Computed values

## orthorhombic Pt-Sn compound PtSn4 (Ccce, no. 68), (0 0 1) face, 9.6 Å slab
PBE results
electronic DOS in a window of about ±0.2 eV centered on the Fermi energy: 0.539 states/eV per atom

## PtNiGeSi (Pmn21)
PBE results
electronic DOS in a window of about ±0.2 eV centered on the Fermi energy: 0.270 states/eV per atom

## L10 PdAu, (1 1 0) face, 6.0 Å slab
PBEsol results
electronic DOS in a window of about ±0.2 eV centered on the Fermi energy: 1.102 states/eV per atom

## antifluorite Mg2Sn (Fm-3m), (110) surface, 11.9 Å film
PBE+D3(BJ) results
remark: doubtful
electronic DOS in a window of about ±0.2 eV centered on the Fermi energy: 0.081 states/eV per atom

## monoclinic indium gallium antimonide (InGaSb2) (Cm, no. 8), (0 1 0) face, 8.6 Å slab
r2SCAN+D3(BJ)-ATM results
electronic DOS in a window of about ±0.2 eV centered on the Fermi energy: 0.303 states/eV per atom

## L12 scandium trialuminide, (1 1 1) face, 14.1 Å slab
LDA results
electronic DOS in a window of about ±0.2 eV centered on the Fermi energy: 0.421 states/eV per atom

## monoclinic Au-Cu-Al compound AuCu4Al5 (Cm, no. 8)
BLYP results
electronic DOS in a window of about ±0.2 eV centered on the Fermi energy: 0.222 states/eV per atom

## monoclinic Ag-Cu-Sn compound AgCu2Sn (P2_1/m, no. 11), (0 1 0) face, 6.5 Å slab
r2SCAN results
electronic DOS in a window of about ±0.2 eV centered on the Fermi energy: 0.311 states/eV per atom

## Mg3Sn (P63/mmc)
r2SCAN results
electronic DOS in a window of about ±0.2 eV centered on the Fermi energy: 0.417 states/eV per atom

## Mg2ZnSi2 (P2/c), (001) surface, 16.7 Å film
PBEsol results
electronic DOS in a window of about ±0.2 eV centered on the Fermi energy: 0.231 states/eV per atom

## LaPt2GeSi, slab cut parallel to the (010) plane, thickness ≈ 11 Å, indexed as {100} in the underlying tetragonal cell, Sc substituted for the outermost La
r2SCAN+SOC results
electronic DOS in a window of about ±0.2 eV centered on the Fermi energy: 0.459 states/eV per atom

## rhombohedral Li-Rh-Pt-Ga compound Li2RhPtGa4 (R-3m, no. 166), (10-10) face, 5.0 Å slab
AM05 results
electronic DOS in a window of about ±0.2 eV centered on the Fermi energy: 0.425 states/eV per atom

## ZrMoSe2Te2 (Pm)
rev-vdW-DF2 results
electronic DOS in a window of about ±0.2 eV centered on the Fermi energy: 0.547 states/eV per atom

## Li2CaSi (P4/mmm), (110) surface, 7.5 Å film
PBEsol+D3(BJ) results
remark: doubtful
electronic DOS in a window of about ±0.2 eV centered on the Fermi energy: 0.633 states/eV per atom

## tetragonal strontium tin phosphide (SrSnP) (P4/nmm, no. 129), (1 0 0) face, 10.8 Å slab
r2SCAN results
remark: doubtful: the k-mesh, or the interpolation on it, may be too coarse
electronic DOS in a window of about ±0.2 eV centered on the Fermi energy: 0.362 states/eV per atom

## MnP-type nickel monosilicide, (0 0 1) face, 5.6 Å slab
WC results
electronic DOS in a window of about ±0.2 eV centered on the Fermi energy: 0.607 states/eV per atom

## hexagonal Th-Ag compound ThAg2 (P6/mmm, no. 191)
LDA results
remark: doubtful
electronic DOS in a window of about ±0.2 eV centered on the Fermi energy: 0.579 states/eV per atom

## rhombohedral lead silicide (Pb3Si5) (R3m, no. 160), (11-20) face, 10.7 Å slab
LDA results
electronic DOS in a window of about ±0.2 eV centered on the Fermi energy: 0.312 states/eV per atom

## Ir4Pt (I4/m), (110) surface, 4.3 Å film
LDA results
electronic DOS in a window of about ±0.2 eV centered on the Fermi energy: 1.731 states/eV per atom

## tetragonal Ru-Cu-Al compound RuCuAl4 (I422, no. 97)
r2SCAN+SOC results
electronic DOS in a window of about ±0.2 eV centered on the Fermi energy: 0.461 states/eV per atom

## fluorite-type CoSi2 (Fm-3m), (110) surface, 7.5 Å film
LDA results
electronic DOS in a window of about ±0.2 eV centered on the Fermi energy: 0.637 states/eV per atom

## hexagonal chromium(III) nitride (CrN) (P-6m2, no. 187), (11-20) face, 4.0 Å slab
PBEsol results
remark: doubtful
electronic DOS in a window of about ±0.2 eV centered on the Fermi energy: 0.935 states/eV per atom

## rhombohedral Ni-Fe compound NiFe (R-3m, no. 166), (10-10) face, 5.7 Å slab
PBEsol results
electronic DOS in a window of about ±0.2 eV centered on the Fermi energy: 1.123 states/eV per atom
spin polarization near the Fermi level: -70.71 %
largest on-site spin moment: 2.814 μB

## Pt2Si (I4/mmm), (100) surface, 5.9 Å film
LDA results
electronic DOS in a window of about ±0.2 eV centered on the Fermi energy: 0.371 states/eV per atom

## elemental lithium (Li), slab cut parallel to the (11-20) plane, thickness ≈ 8 Å, Ag substituted for the outermost Li
PBE results
electronic DOS in a window of about ±0.2 eV centered on the Fermi energy: 0.318 states/eV per atom

## tetragonal Fe-Ni-Zn-Al compound FeNi3ZnAl3 (P4mm, no. 99)
PBE results
electronic DOS in a window of about ±0.2 eV centered on the Fermi energy: 0.593 states/eV per atom
G_VRH: 76.75 GPa
VRH-averaged elastic modulus E: 198.8 GPa
C11: 214.2 GPa
C12: 136.9 GPa
C13: 133.7 GPa

## orthorhombic Ca-Bi compound CaBi2 (Cmcm, no. 63), (0 0 1) face, 11.3 Å slab
rSCAN results
electronic DOS in a window of about ±0.2 eV centered on the Fermi energy: 0.565 states/eV per atom

## PtPdGeSi (Pmn21)
PBEsol results
electronic DOS in a window of about ±0.2 eV centered on the Fermi energy: 0.255 states/eV per atom

## orthorhombic hafnium titanium silicide (HfTiSi4) (Amm2, no. 38)
PBE results
electronic DOS in a window of about ±0.2 eV centered on the Fermi energy: 0.237 states/eV per atom

## WReSe4 (Cm)
optB88-vdW results
electronic DOS in a window of about ±0.2 eV centered on the Fermi energy: 0.444 states/eV per atom

## half-Heusler NiMnSb, (1 1 0) face, 10.3 Å slab
PBEsol results
electronic DOS in a window of about ±0.2 eV centered on the Fermi energy: 0.344 states/eV per atom
largest on-site spin moment: 3.764 μB

## monoclinic tantalum tungsten selenide (TaWSe4) (C2/m, no. 12), freestanding sheet, 2-layer stack
LDA results
electronic DOS in a window of about ±0.2 eV centered on the Fermi energy: 0.548 states/eV per atom